Cs₄CuAuP₂ in C2/m, #12
functional: r2SCAN+rVV10 shifted to the HSE06 gap
calculated offset of the absorption onset above the band gap: 0.22 eV
lowest photon energy with direct absorption coefficient α_dir ≥ 10 μm⁻¹: 2.20 eV
direct-transition absorption coefficient α(589 nm): 8.6 per μm
ideal solar cell efficiency η (thickness L = 0.5 μm, direct absorption): 25.2 %

Ag₅Ga₇ in C2/m, #12
functional: r²SCAN
Ag 4d projected DOS at the Fermi level (states/eV per Ag atom): 0.061
Ga 4s projected DOS at the Fermi level (states/eV per Ga atom): 0.081
Ga 4p projected DOS at the Fermi level (states/eV per Ga atom): 0.34

Ca₂Bi₂O₅ in P2₁/c, #14
functional: r²SCAN
size of the Bi NMR quadrupolar coupling C_Q: 616 MHz
frequency of the uppermost Bi NQR line: 100 MHz

La8MgCu2 in C2/m
functional: r²SCAN
colour parameter L*: 86
a*: -2
CIELAB b*: 5
colour coordinate C* (CIELAB): 5

CsTl₂Br₂Cl in I4/mmm, #139
functional: r2SCAN+rVV10
splitting of the top two valence bands: 0.22 eV

CrMn₂ZnN in P4/mmm, #123
functional: r²SCAN
average Bader volume of Cr: 11.8 Å^3
average Bader volume of Mn: 11.7 Å^3
average Bader volume of Zn: 16.7 Å^3
average Bader volume of N: 9.7 Å^3

Na2CrSb2S6 in C2/m
functional: r²SCAN
V/N: 22 Å³ per atom

RbMnHfF₇ in Cmcm, #63
functional: r2SCAN+U
m*_DOS (electrons): 0.57 m0
conduction-band effective DOS at 300 K: 1.1e+19 cm^-3
separation between the lowest conduction band and the next one of the same spin: 0.29 eV
m_h* (DOS): 31 m0
hole effective density of states (Nv) at 300 K: 4.3e+21 cm^-3
energy separation to the next valence band of the same spin: 0.00 eV